Sn3Si2C3 (space group Fmm2)
functional: PET-MAD-S 1.6 (machine-learned potential)
remark: without LO-TO splitting
highest-frequency Γ mode without LO–TO splitting: 976 cm-1

Pt5Ga (space group P-62m)
functional: PBEsol
remark: without LO-TO splitting
highest-frequency Γ mode without LO–TO splitting: 185 cm-1

SrIn2PbCl6 (space group R3), lattice fixed to that of CaIn2PbCl6
functional: PBEsol
remark: without LO-TO splitting
highest-frequency Γ mode without LO–TO splitting: 245 cm-1

Ba2RuZnO6 (space group Fm-3m), uniaxially strained by -2% along [111]
functional: CHGNet 0.3.0 (machine-learned potential)
remark: not the ground state; without LO-TO splitting
highest-frequency Γ mode without LO–TO splitting: 676 cm-1

CsRbLa2O4 (space group P-6m2)
functional: r²SCAN
remark: without LO-TO splitting
highest-frequency Γ mode without LO–TO splitting: 434 cm-1

NbTiSi4 (space group C2/m)
functional: PBEsol
remark: without LO-TO splitting
highest-frequency Γ mode without LO–TO splitting: 343 cm-1

W3Mo (space group Cmmm)
functional: r²SCAN
remark: without LO-TO splitting
highest-frequency Γ mode without LO–TO splitting: 245 cm-1

GeSiC2 (space group R3m), at p = 10 GPa
functional: PBEsol
remark: without LO-TO splitting
highest-frequency Γ mode without LO–TO splitting: 974 cm-1

CaPdNiP2 (space group I-4m2), uniaxially strained by +2.4% along [001]
functional: PET-OMat-S (machine-learned potential)
remark: without LO-TO splitting
highest-frequency Γ mode without LO–TO splitting: 357 cm-1

AlGa2P2Sb (space group Cm), ε_biax = +2% in the (100) plane
functional: PBEsol
remark: without LO-TO splitting
highest-frequency Γ mode without LO–TO splitting: 411 cm-1

SrTiF5 (space group C2/c)
functional: PET-OMat-S (machine-learned potential)
remark: without LO-TO splitting
highest-frequency Γ mode without LO–TO splitting: 559 cm-1

SrPtO3 (space group Imma), +2% biaxial strain parallel to (100), zero out-of-plane strain
functional: PBEsol
remark: without LO-TO splitting
highest-frequency Γ mode without LO–TO splitting: 569 cm-1

gamma-MoC (space group P-6m2), +3% biaxial strain in the (10-10) plane, other dimensions held
functional: HSE06
remark: without LO-TO splitting
highest-frequency Γ mode without LO–TO splitting: 570 cm-1

Ag2Cu2TiTe4 (space group I-42m), +1.5% biaxial strain in the (001) plane, other dimensions held
functional: PBEsol
remark: without LO-TO splitting
highest-frequency Γ mode without LO–TO splitting: 267 cm-1

Ga4PAs3 (space group I-42m)
functional: PBEsol
remark: without LO-TO splitting
highest-frequency Γ mode without LO–TO splitting: 346 cm-1

BaLaAgS3 (space group Cmcm), uniaxially strained by +3% along [001]
functional: PBEsol
remark: without LO-TO splitting
highest-frequency Γ mode without LO–TO splitting: 265 cm-1